First-principles data

neutral Rh atom interacting with a neutral Au atom in vacuum, lowest electronic state found, relative to the separate atoms; scalar-relativistic Hartree-Fock (remark: not checked against measurements); two-body interaction energy at 1.5 Å separation: 32.57 eV; two-body interaction energy at 1.6 Å separation: 21.56 eV; two-body interaction energy at 1.8 Å separation: 9.422 eV; two-body interaction energy at 2 Å separation: 3.447 eV; two-body interaction energy at 2.2 Å separation: 0.714 eV; two-body interaction energy at 2.4 Å separation: -0.379 eV
alpha-Al2O3 [No. 167], C_Al-O_i associate, charge +2, spin 1/2, about C1 symmetry, nucleus: O with 4 Al at 1.84 to 2.10 Å, 2.27 Å from the atom with the most spin; r2SCAN on HSE06 geometries (remark: in a test radical the isotropic part was over 25% off the all-electron value); ¹⁷O isotropic hyperfine coupling constant: -28.1 MHz; ¹⁷O dipolar hyperfine coupling T (A∥ = a_iso + 2T): -16.8 MHz
InGaZnO4 (amorphous), O atom (bonded to 2 In and 1 Ga; 2.96 Å from the defect) at an O vacancy (charge 0; the missing O was bonded to 2 Ga and 1 Zn; nearest metals Ga at 1.4 Å, Ga at 1.5 Å, Zn at 2.8 Å, In at 2.9 Å and In at 3.4 Å); r2SCAN (remark: not checked against measurements; a learned potential made the glass; includes a lasting rearrangement of the glass; with the core hole its sign may differ); initial-state O 1s core-level binding energy shift relative to the O average in the defect-free film: -0.43 eV; initial-state O 1s core-level binding energy shift relative to the same atom in the defect-free structure: 0.07 eV
Cl→Al substitution (Cl in place of Al) at the Σ3 (111)[1-10] symmetric tilt GB in CsCl-structure NiAl, one solute atom per 0.57 nm²; RPBE (remark: not checked against measurements); Δ(2γ_int) per solute atom in the Rice-Wang model, solute in the as-cleaved position (negative = embrittling): -3.56 eV